{"formula": "hydrogen-terminated Si(001)-2×1 surface, in-plane strain +1.5% (positive = tensile)", "case": "reaction Si2H6(g) + H* → SiH3* + SiH4(g) (exchange with a surface group; the molecule's Si atom gives one of its own H atoms to the leaving group, and takes the surface's) at a surface Si atom, cell cross-section 2.44 nm² parallel to the surface", "xc": "r²SCAN+rVV10", "remark": "not checked against measurements", "activation energy from the adsorbed state [eV]": 1.88, "apparent barrier referenced to separated reactants [eV]": 1.53, "Ea,rev (from an intermediate) [eV]": 1.97, "overall energy barrier including desorption (largest rise from any state to a later one) [eV]": 1.88}
{"formula": "α-cristobalite SiO2(101) with 4.9 single silanols per nm²", "case": "reaction O-H* + InMe3 → O-InMe2* + CH4 (first ligand exchange), 1.63 nm² cell", "xc": "HSE06-D3(BJ)//r²SCAN+rVV10", "remark": "r2SCAN+rVV10 missed its lab check on barriers", "activation energy from the adsorbed state [eV]": 0.68, "apparent barrier referenced to separated reactants [eV]": -0.22, "backward barrier from the adsorbed products [eV]": 1.76, "overall energy barrier including desorption (largest rise from any state to a later one) [eV]": 0.68}
{"formula": "hydroxylated monoclinic HfO2(-111) with 2.3×10¹⁴ cm⁻² terminal and 2.3×10¹⁴ cm⁻² bridging OH groups", "case": "reaction O-H* + TiCl4 → O-TiCl3* + HCl (first ligand exchange), cell cross-section 1.31 nm² parallel to the surface", "xc": "RPBE//r²SCAN+rVV10", "remark": "r2SCAN+rVV10 missed its lab check on barriers; a lower path may exist", "activation energy from the adsorbed state [eV]": 0.63, "apparent barrier referenced to separated reactants [eV]": 0.50, "backward barrier from the adsorbed products [eV]": 0.83}
{"formula": "amorphous Si3N4 with 4.3 NH2 and 4.3 NH per nm², carrying the product of Ru(chd)(CO)3 → Ru(chd)(CO)2* + CO", "case": "reaction Ru(chd)(CO)2* + H2 → Ru(chd)(CO)2(H2) (which leaves the surface), cell footprint 1.16 nm²", "xc": "optB88-vdW//r²SCAN+rVV10", "remark": "not checked against measurements; its edge-sharing tetrahedra may be unusually reactive; one patch of a glass that a learned potential made; the slab has a lower form", "activation barrier from the adsorbed state [eV]": 0.84, "transition-state energy referenced to the reactants at infinite separation [eV]": 0.63, "reaction energy with the products still adsorbed, referenced to the separated reactants [eV]": 0.17, "energy of the separated products relative to the separated reactants [eV]": 0.96, "product desorption energy [eV]": 0.78}